Within r2SCAN+rVV10, the etch step (*N)2(*NH)Si(NH2) + HCl(g) → (*N)2(*NH)SiCl + NH3(g) (HCl replacing NH2) on β-Si3N4(0001) surface with 6.0 NH2 and 6.0 NH groups per nm² (1.50 nm² cell) (remark: not checked against measurements; a proton is already shared or passed in the adsorbed state) is found to have an adsorption energy before reaction (negative if bound) of -1.07 eV.
Within HSE06-D3(BJ)//r2SCAN+rVV10, the etch step (*O)SiCl3 + HCl(g) → *OH + SiCl4(g) (HCl breaking the last Si-O back bond; once the site has reacted with 2 HCl) on α-cristobalite SiO2(101) with 4.9 single silanols per nm² (1.63 nm² cell) (remark: not checked against measurements) is found to have an adsorption energy before reaction (negative if bound) of -0.50 eV, a reaction energy (from the separated reactants to the separated products) of 0.53 eV, a reaction energy (from the separated reactants to the adsorbed products, before desorption) of 0.08 eV and a desorption energy of the gaseous product of 0.45 eV.
The ligand transfer F* + SiBr4 → Br* + SiFBr3, which hands Br to a top Zr atom (originally bonded to 6 F) on β-ZrF4(-111) (1.80 nm² cell) was studied in ωB97M-V//r2SCAN+rVV10 (remark: not checked against measurements), where its adsorption energy before reaction (negative if bound) equals -0.54 eV, its reaction energy (from the separated reactants to the separated products) equals -0.23 eV, its reaction energy (from the separated reactants to the adsorbed products, before desorption) equals -0.79 eV and its desorption energy of the gaseous product equals 0.56 eV.
The reaction O-H* + SiCl4 → O-SiCl3* + HCl (first ligand exchange) on β-Ga2O3(010) carrying OH groups at 5.8 per nm² terminal and 5.8 per nm² bridging (1.37 nm² cell) was studied in r2SCAN+rVV10 (remark: not checked against measurements; includes a rearrangement of the surface; other bonds change too), where its adsorption energy before reaction (negative if bound) equals -1.20 eV.
Within RPBE//r2SCAN+rVV10, the etch step (*Ge)2(*GeF)GeF + H2O(g) → (*Ge)2GeF(OH) + *GeHF (H2O breaking the Ge-Ge dimer bond) on F-terminated Ge(100)-(2×1) (one F per dimer atom) (1.28 nm² cell) (remark: not checked against measurements) is found to have an adsorption energy before reaction (negative if bound) of -0.17 eV and a reaction energy (from the separated reactants to the product) of 0.07 eV.
The reaction H(g) + CH3* → CH4(g) (abstraction by a radical) at a surface C atom at a step's edge on 4H-SiC(0001) with single-bilayer steps and hydrogen passivation everywhere but the reaction site (a neighbouring C bears H, 2.62 nm² cell) was studied in rev-vdW-DF2//r2SCAN+rVV10 (remark: not checked against measurements), where its adsorption energy before reaction (negative if bound) equals -0.10 eV, its reaction energy (from the separated reactants to the adsorbed products, before desorption) equals -1.57 eV and its desorption energy of the gaseous product equals 0.14 eV.
The etch step *NH + HF(g) → F (on 1 Ga) + *NH-H (HF splitting its H-F bond) on GaN(10-10) surface with one OH on every surface Ga atom and one H on every surface N atom (0.99 nm² cell) was studied in RPBE//r2SCAN+rVV10 (remark: not checked against measurements), where its adsorption energy before reaction (negative if bound) equals -0.43 eV and its reaction energy (from the separated reactants to the product) equals 1.36 eV.
Within ωB97M-V//r2SCAN+rVV10, the ligand transfer F* + AlCl3 → Cl* + AlFCl2, which hands Cl to a top In atom (originally bonded to 6 F) on InF3(01-12) (1.17 nm² cell) (remark: not checked against measurements) is found to have an adsorption energy before reaction (negative if bound) of -2.42 eV, a reaction energy (from the separated reactants to the separated products) of -0.56 eV, a reaction energy (from the separated reactants to the adsorbed products, before desorption) of -1.98 eV and a desorption energy of the gaseous product of 1.42 eV.
The ligand transfer F* + BBr3 → Br* + BFBr2, which hands Br to a top Zr atom (originally bonded to 5 F and 3 O) on m-ZrO2(-111) fluorinated to 18.0 F per nm² (1.33 nm² cell) was studied in r2SCAN+rVV10 (remark: not checked against measurements; the starting site has a lower form; the surface is metastable, as it has a lower form), where its adsorption energy before reaction (negative if bound) equals -0.48 eV, its reaction energy (from the separated reactants to the separated products) equals -0.27 eV and its reaction energy (from the separated reactants to the adsorbed products, before desorption) equals -0.16 eV.
The etch step (*Ge)(*Si)(*SiH)Ge(OH) + H2O(g) → (*Ge)(*SiH)Ge(OH)2 + *SiH (H2O breaking the Ge-Si back bond) on H/Si0.5Ge0.5(100)-(2×1) at a coverage of one H on each dimer atom (at the Ge that starts bonded to O at 1.81, Si at 2.40, Si at 2.48 and Ge at 2.45 Å, whose 2.40 Å bond breaks, 1.22 nm² cell) was studied in RPBE//r2SCAN+rVV10 (remark: not checked against measurements; one random arrangement of the alloy), where its adsorption energy before reaction (negative if bound) equals -0.02 eV and its reaction energy (from the separated reactants to the product) equals 0.71 eV.
The ligand transfer F* + TiCl4 → Cl* + TiFCl3, which hands Cl to a top Sc atom (originally bonded to 5 F; already with 1 Cl in place of as many F) on five-coordinate site of ScF3(100) (1.62 nm² cell) was studied in HSE06-D3(BJ)//r2SCAN+rVV10 (remark: not checked against measurements), where its adsorption energy before reaction (negative if bound) equals -1.24 eV.
Within r2SCAN+rVV10, the etch step Cl(g) → Cl (on its neighbour Si), with none of the surface's bonds parted (the first reaction of Cl• near the Si-Si back bond of (*O)(*Si)(*SiCl)SiCl; O inserted in one of its back bonds) on Si(100)-(2×1):Cl with one Cl on each dimer atom (1.18 nm² cell) (remark: not checked against measurements; without the halogen atom's spin-orbit coupling) is found to have an adsorption energy before reaction (negative if bound) of -0.29 eV.
Within HSE06-D3(BJ)//r2SCAN+rVV10, the ligand transfer F* + AlCl(CH3)2 → CH3* + AlFCl(CH3), which hands CH3 to a top Ca atom (originally bonded to 7 F) on CaF2(111) (1.52 nm² cell) (remark: not checked against measurements) is found to have an adsorption energy before reaction (negative if bound) of -1.92 eV and a reaction energy (from the separated reactants to the separated products) of 1.18 eV.
The reaction O-H* + ZrCp(NMe2)3 → O-Zr(C5H5)(NMe2)2* + HNMe2 (first ligand exchange) on hydroxylated monoclinic HfO2(-111) with 2.3 terminal and 2.3 bridging OH/nm² (1.31 nm² cell) was studied in RPBE//r2SCAN+rVV10 (remark: not checked against measurements), where its adsorption energy before reaction (negative if bound) equals 1.66 eV, its reaction energy (from the separated reactants to the separated products) equals 0.07 eV, its reaction energy (from the separated reactants to the separated products, at the best site found) equals -0.53 eV, its reaction energy (from the separated reactants to the adsorbed products, before desorption) equals 0.30 eV and its desorption energy of the gaseous product equals -0.23 eV.
The ligand transfer F* + Hacac → acac* + HF, which hands acac to a top Sr atom (originally bonded to 7 F) on SrF2(111) (1.29 nm² cell) was studied in rev-vdW-DF2//r2SCAN+rVV10 (remark: not checked against measurements), where its adsorption energy before reaction (negative if bound) equals -0.72 eV, its reaction energy (from the separated reactants to the separated products) equals 0.53 eV, its reaction energy (from the separated reactants to the adsorbed products, before desorption) equals 0.12 eV and its desorption energy of the gaseous product equals 0.41 eV.
The reaction GeH4(g) → GeH3* + H* (dissociative adsorption; GeH3 goes to the Al adatom and H to the N rest atom) at an adatom and the nearest rest atom (bare Al and bare N) on AlN (000-1) surface, 2×2, Al adatoms, otherwise adsorbate-free (1.00 nm² cell) was studied in RPBE//r2SCAN+rVV10 (remark: not checked against measurements), where its adsorption energy before reaction (negative if bound) equals -0.16 eV and its reaction energy (from the separated reactants to the product, at the best site found) equals -2.54 eV.